Computed values

## N diffusion along the Σ7 (321)[-111] symmetric tilt grain boundary in bcc Mo
DFT (r2SCAN) results
remark: this method missed its lab check
barrier to interstitial diffusion of N along [-111]: 0.44 eV
barrier to interstitial diffusion of N along [1-45]: 2.16 eV

## clausthalite (PbSe), gallium substitutional on lead (GaPb)
r²SCAN+rVV10 results
nearest-neighbour Ga–Se distance, charge state +1: 2.43 Å
displacement of Ga from the lattice site in charge state +1: 0.71 Å

## a-In-Ga-O (cation ratio In:Ga = 2:1), O atom (bonded to 3 Ga; 2.42 Å from the defect) at interstitial H (charge +1; as a hydroxyl; nearest metals Ga at 2.4 Å, In at 2.6 Å, Ga at 2.7 Å, In at 2.7 Å and Ga at 2.8 Å)
HSE06 on r²SCAN geometries results
remark: such values missed their lab check; a learned potential made the glass
¹⁷O NMR quadrupolar coupling parameter C_Q: 5.53 MHz

## amorphous 3:1:2 indium-gallium-zinc oxide, Zn atom (bonded to 4 O; 3.72 Å from the defect) at interstitial H (charge +1; as a hydroxyl; nearest metals Zn at 2.5 Å, In at 2.5 Å, In at 2.8 Å, In at 2.9 Å and Ga at 2.9 Å)
DFT (r2SCAN) results
remark: such values missed their lab check; a learned potential made the glass
⁶⁷Zn quadrupole coupling constant (C_Q): 28.9 MHz
asymmetry parameter of the nuclear quadrupole interaction: 0.53

## an N dangling bond (backed by two Si) near the interface of Si2N2O on Si(001), 0.9 Å into the amorphous Si2N2O from interface 1, total charge +1, reaction: N-H → bare N + H in a nearby bond
hybrid DFT (HSE06) results
remark: one path at one site in one model; the atom ends bonded to another, not bare; an end point may not be fully relaxed; not checked against measurements
final-state total energy relative to the neutral passivated site plus a hole at the Si valence-band top: 1.97 eV

## α-cristobalite SiO₂ (101) with silanol number αOH = 4.9 nm⁻² (single silanols), surface O atom (bonded to H and Si, and to Ru of the adsorbate; level with the adsorbate-free surface's top heavy atom) beside the adsorbed product of the step O-Ru(EtCp)* + O3 → O-Ru(EtCpO3)* (earlier: Ru(EtCp)(dmpd) binds at O-H and loses dmpd as Hdmpd; dmpd = 2,4-dimethylpentadienyl), adsorbate coverage of 0.61 per nm²
PBEsol ΔSCF on r²SCAN+rVV10 geometries results
remark: its lab check passed, but had no case like this; the product may have lower forms
BE(O 1s) relative to E_vac of the surface prior to adsorption (single-line experimental calibration): 538.90 eV
O 1s chemical shift referenced to the substrate's own O 1s line: 0.96 eV

## amorphous HfO₂ surface with F at an areal density of 6.7 atoms/nm², Si atom (bonded to 4 Cl) of intact adsorbed SiCl4, adsorbate coverage of 0.84 per nm²
r²SCAN ΔSCF on r²SCAN+rVV10 geometries results
remark: not checked against measurements; one small patch, and a learned potential made the glass; the surface is metastable, as it has a lower form; at best metastable, as a reacted form is lower
shift in Si 2p3/2 core ionisation energy relative to silicon attached to 4 Cl in SiCl₄ gas: -0.14 eV
Si 2p3/2 initial-state shift vs. Si bound to 4 Cl in SiCl₄(g): 0.89 eV
final-state contribution to the Si 2p3/2 core-level shift relative to Si bonded to 4 Cl in gas-phase SiCl₄: -1.03 eV

## wurtzite-type AlN containing O at 6.25% of anion sites and charge-balancing cation vacancies at 2.08% of cation sites, (0001) film at +1% biaxial strain, Al47N45O3 cell, lowest unconstrained path found for polarization reversal in 48 formula units
r²SCAN+rVV10 results
cell volume per cation at the saddle point: 21.24 Å^3
axial ratio c/a at the transition state: 1.592
calculated bandgap (at the transition state): 4.07 eV

## acidic Ti–N hydrolysis of TiF₃-NH₂ (oxidized Ti nitride surface cluster) with H₃O⁺(aq), hydrolytic pathway, 1 M etchant, 3 added explicit waters
PBE0-D3(BJ)/SMD//B3LYP-D4 results
remark: this method missed its lab check; includes the metal's uptake of water; the metal may hold too few waters
Gibbs free energy of the reactant complex relative to the separated reactants at 25 °C: -80.8 kJ mol⁻¹
ΔGTS relative to the free reactants for Ti–N bond scission at 25 °C: -9.9 kJ mol⁻¹
Gibbs free energy of the product complex relative to the separated reactants at 25 °C: -109.8 kJ mol⁻¹

## β-Si₃N₄(0001) slab capped with 6.0 NH₂/nm² and 6.0 NH/nm², etch step (*N)2(*NH)SiH + HF(g) + H2O(g) → (*N)2SiHF···*NH2 + H2O(g) (HF adding across the Si-N back bond (to *NH), with H2O as the proton's relay), A_cell = 1.50 nm²
HSE06-D3(BJ)//r²SCAN+rVV10 with a CCSD(T) cluster correction results
remark: not checked against measurements
energy of co-adsorption of both molecules prior to reaction (exothermic negative): -1.30 eV

## Hf/N-terminated HfN(100) with adsorbed C₂H₄
rev-vdW-DF2 results
remark: this method missed its lab check on binding energies
harmonic Gibbs free energy of adsorption at 10 Pa and 200 °C: 0.16 eV
harmonic Gibbs free energy of adsorption at 10 Pa and 300 °C: 0.40 eV
harmonic Gibbs free energy of adsorption at 10 Pa and 400 °C: 0.64 eV

## SiH3 adsorbed on Si-terminated tetragonal MoSi2(112) precovered with 3.6 (Cp) per nm², slab cell with a surface area of 1.65 nm²
rev-vdW-DF2 results
remark: the layer rearranges into a higher form than its reference, and a lower one may exist; the search may have missed a lower arrangement of the layer
net charge of the adsorbed species by Bader analysis: -0.35 e
Δφ on adsorption: -0.03 eV
highest adsorbate normal-mode frequency (harmonic approximation): 2184 1/cm

## rhombohedral LaAlO3 [R-3c], Sr on La's site next to interstitial H, charge 0
DFT (r2SCAN) results
remark: such values missed their lab check, which had only other elements
ΔEB(Al 2p) w.r.t. perfect bulk (initial-state approx., 1 atom, 2.6 Å from defect center): 0.24 eV
ΔEB(Al 2p) w.r.t. perfect bulk (initial-state approx., 1 atom, 2.7 Å from defect center): 0.11 eV
ΔEB(La 3d) w.r.t. perfect bulk (initial-state approx., 1 atom, 3.1 Å from defect center): -0.01 eV
ΔEB(La 3d) w.r.t. perfect bulk (initial-state approx., 1 atom, 3.4 Å from defect center): 0.15 eV

## rutile GeO2 [P42/mnm], Pd on Ge's site, net spin 0 μB at charge 0 and 1 μB at charge -1
DD-r²SCAN results
mass-weighted structural difference ΔQ = (Σ mi ΔR_i²)^½ between charge states 0 and -1: 1.23 amu^½ Å
maximum displacement of any atom between the q = 0 and q = -1 geometries: 0.13 Å

## interfacial N dangling bond backed by three Ga, with F added, in Al₂SiO₅/GaN(0001), Al₂SiO₅/GaN interface 2, nitrogen-polar (000-1) orientation of the GaN, 1.2 Å into the GaN
hybrid DFT (HSE06) results
remark: one site in one model; the passivant doesn't stay bonded at the defect; the defect moves or rebonds away from this site; its depth differs with its charge
net spin moment of the cell at charge -1: 1 Bohr magnetons
shortest interatomic distance from the F atom to a bonded neighbour, Al, charge state -1: 1.713 Å
IAO atomic charge of F for the defect in charge state -1: -0.58 e
max. Hirshfeld spin per atom (N, q = -1): 0.77 Bohr magnetons

## the aqueous cleavage of the Sn-O bond of Sn(OH)3-OSn(OH)3 (a cluster model of SnO2) by HF2⁻, 6 further explicit waters, etchant at 1 mol/L, a path on which the metal first binds the new group
r²SCAN-D4/SMD//B3LYP-D4 results
remark: this method missed its lab check; the metal has fewer neighbors than in many solids, so may react far more easily than its film; the metal may hold too few waters; ωB97M-V's barriers on metals are below measured ones; forms with a further bridge, which can be much lower, were left out
maximum Gibbs energy rise from the reactants or any minimum to a later transition state at 25 °C: 53.6 kJ mol⁻¹
log10 of the Eyring rate constant per bond (s⁻¹) at 25 °C and 1 M etchant: 3.4

## a-In-Ga-O (cation ratio In:Ga = 1:5), O atom (bonded to 2 Ga; to 3 Ga without the defect; 1.68 Å from the defect) at an O vacancy with two H 4.2 and 7.2 Å away (charge +2; as one H on metal and a hydroxyl; the missing O was bonded to 3 Ga; the metals nearest to the vacant site are Ga at 1.9 Å, Ga at 2.2 Å, Ga at 2.3 Å, Ga at 3.0 Å and Ga at 3.0 Å)
DFT (r2SCAN) results
remark: such values missed their lab check; a learned potential made the glass
¹⁷O NMR quadrupolar coupling parameter C_Q: 5.92 MHz
asymmetry parameter of the nuclear quadrupole interaction: 0.84

## reaction Ni(dmap)* + H* → Ni* + Hdmap* on Al-terminated NiAl(100), Hdmap: 1-dimethylamino-2-propanol, dmap: 1-dimethylamino-2-propoxide
rev-vdW-DF2 results
remark: this method puts whole depositions too far uphill
ΔE_rxn (species adsorbed separately): 1.76 eV

## AlCl3 adsorbed on Al-terminated Al3Ti(110) precovered with 15.0 F per nm², 1.4 nm² cell
optB88-vdW//rev-vdW-DF2 results
remark: the same calculation in rev-vdW-DF2 missed its lab check on clean surfaces; the surface itself rearranges; the layer rearranges into a lower form than its reference; an adsorbed state may be short-lived; may include a further rebuilding of the surface; it binds differently on the clean surface
shift in adsorption energy vs. the clean surface (positive if weaker): 0.78 eV

## wurtzite GaN [P6₃mc], iron-beryllium pair (Fe_Ga–Beᵢ), charge +1, spin 2, about Cs symmetry, nucleus: Fe with 4 N at 1.93 to 2.19 Å and 1 Be at 2.24 Å, part of the defect and with the most spin
DD-PBE0 on HSE06 geometries results
remark: transition-metal guests' couplings missed their lab check; the orbital term is left out, and may be large
isotropic ⁵⁷Fe hyperfine coupling constant A_iso: -5.77 MHz
anisotropic ⁵⁷Fe hyperfine coupling constant b (A∥ = a + 2b): 5.46 MHz

## β-Ga2O3 [C2/m], Li on Ga's site next to interstitial Li, charge -1, on the Ga site with 6 O at 1.94 to 2.08 Å
DFT (r2SCAN) results
remark: such values missed their lab check
O 1s ΔBE (initial state, defective minus perfect crystal, 2-atom average at 1.8 Å from the defect center): -1.13 eV
ΔEB(O 1s) w.r.t. perfect bulk (initial-state approx., 1 atom, 1.9 Å from defect center): -0.82 eV
initial-state O 1s core-level binding-energy shift relative to the perfect crystal (single atom 2.5 Å from the defect center, lower value of the 2 inequivalent sites at that distance): -1.39 eV
initial-state ΔEB(O 1s) w.r.t. perfect crystal (avg. of 2 atoms at r = 2.5 Å from defect center, higher-valued of 2 site types at this r): -0.93 eV
ΔEB(O 1s) w.r.t. perfect bulk (initial-state approx., 1 atom, 3.0 Å from defect center): -0.01 eV
ΔEB(O 1s) w.r.t. perfect bulk (initial-state approx., 1 atom, 4.1 Å from defect center): -0.31 eV

## 2H-MoS₂:Cl (P63/mmc, [Cl] = 5.8×10²⁰ cm⁻³, 1.56% of S sites), 3D bulk layered phase, charge-neutral ordered dopants, undoped r2SCAN+rVV10 cell, dopant site with only a mirror plane (m), no spin-orbit
r²SCAN on r²SCAN+rVV10 geometries results
remark: not checked against measurements; another form is close in energy, and other methods may prefer it
EV(doped) − EV(undoped) with the host cores aligned: -0.012 eV
unfolded weight at the valence band edge Ev: 99 %
Cl share of the VB edge: 0.2 %
minority-minus-majority spin splitting of the valence band maximum (VBM): 0.016 eV
doping-induced conduction band edge shift (aligned at the host cores): -0.019 eV
Bloch character retained by the conduction band edge: 79 %

## AlSb [F-43m], cleavage fracture on (100) planes, cleaved between atomic layers 1.54 Å apart, one surface Al-terminated and the other Sb-terminated
PBEsol on rescaled r²SCAN geometries results
remark: not checked against measurements
rigid-block cohesive strength estimated at the separation of maximum traction in r2SCAN: 19.0 GPa

## tetragonal BaTiO₃ [P4mm], strontium substitutional on titanium (SrTi)
hybrid DFT (HSE06) results
remark: the perfect host is probably unstable at 0 K; the host's gap is unsure
(0/−2) transition level above the valence band: 0.73 eV
(0/−2) transition level below the conduction band: 2.61 eV

## N_O in amorphous Ga-Zn oxide (Ga:Zn = 1:1), O site, first shell in the undefected cell: 2 Ga at 1.85, 1.89 Å + 2 Zn at 2.12, 2.25 Å
DD-PBE0 results
remark: a learned potential made the glass; not checked against measurements, and a related check on crystals missed; a single hole may be bound too weakly; one site in one model
(+1/0) donor level below the conduction band: 2.39 eV
(0/−1) acceptor level below the conduction band: 1.86 eV
(+1/0) donor level above the valence band: 1.70 eV
(0/−1) acceptor level above the valence band: 2.24 eV

## a-In-Zn-O (cation ratio In:Zn = 1:5), Zn atom (neighbours O at 1.93, 1.93 and 2.08 Å; nearest metal Zn at 2.47 Å; 2.16 Å from the defect) with the most spin in its sphere at an O vacancy holding one H (charge 0; as H on metal; the missing O was bonded to 1 In and 3 Zn; nearest metals Zn at 1.7 Å, Zn at 2.0 Å, Zn at 2.2 Å, In at 2.7 Å and Zn at 3.2 Å)
DFT (r2SCAN) results
remark: a learned potential made the glass
integrated s spin density within the atom's PAW sphere: 0.068 electrons
p-projected spin density integrated over the atomic PAW sphere: 0.071 electrons
atomic d spin population ρd within the PAW radius: -0.002 electrons

## Pt2Al3 [P-3m1], free-standing 0.21 nm thick (01-12) film, 3 atomic layers
DFT (r2SCAN) results
Fermi-level DOS per atom: 0.350 states/(eV atom)

## rutile SnO2 [P42/mnm], Hg on Sn's site, charge +1, spin 1/2, about C2h symmetry, nucleus: Sn with 6 O at 2.03 to 2.07 Å, 2.04 Å from the atom with the most spin, mean of 2 alike
DD-PBE0 on HSE06 geometries results
remark: the isotropic part lacks core polarization
isotropic ¹¹⁹Sn hyperfine coupling constant A_iso: 145 MHz
anisotropic ¹¹⁹Sn hyperfine coupling constant b (A∥ = a + 2b): -2.50 MHz

## bare Ge(100) in the p(2×2) buckled-dimer reconstruction, C atom (bonded to 3 H and Pt; one of 3 alike) of intact adsorbed Pt(MeCp)Me3, adsorbate coverage of 0.78 per nm²
PBEsol ΔSCF on r²SCAN+rVV10 geometries results
remark: not checked against measurements; partly dissociated, with a bond stretched by over 18%; at best metastable, as a reacted form is lower
core-level C 1s binding-energy shift (relative to C bonded to 3 H and Pt in gaseous Pt(MeCp)Me3): -1.21 eV

## NbN [P-6m2], vacancy-assisted germanium migration, substitutional on the N site, paired with V_N
optB86b-vdW on r²SCAN geometries results
remark: the same calculation in r2SCAN missed its lab check; a structure wasn't relaxed in its final electronic state
diffusion activation energy at constant vacancy concentration: 3.27 eV

## reaction Rh(hfac)(CO)2* → Rh(CO)2* + hfac* on Rh(111) precovered with 11.4 Al per nm², 1.57 nm² cell, hfac: hexafluoroacetylacetonate
optB88-vdW//rev-vdW-DF2 results
remark: the same calculation in rev-vdW-DF2 missed its lab check on clean surfaces' barriers; the surface itself rearranges; it may split as it lands; the layer has a lower arrangement that the search missed; the search may have missed a lower arrangement of the layer
reaction barrier measured from the adsorbed reactant: 0.56 eV

## 4H-SiC(0001) surface with 1 ML OH (one per outermost Si atom), ordered monolayer of the aminosilane C15H33NSi (O-H* + R-SiMe2(NMe2) → O-SiMe2R* + HNMe2, R = undec-10-enyl), surface density 3.05 molecules per nm², 1 in each cell
r²SCAN+rVV10 on rev-vdW-DF2 geometries results
remark: this kind of calculation missed its lab check; on the hexagonally stacked one of this polytype's two terraces; such changes were mostly too negative; the uncoated slab has two close forms, which differ in work function; the reference surface relaxed to a lower form
change in work function after coating, taken as the vacuum-level step with band bending neglected: 0.04 eV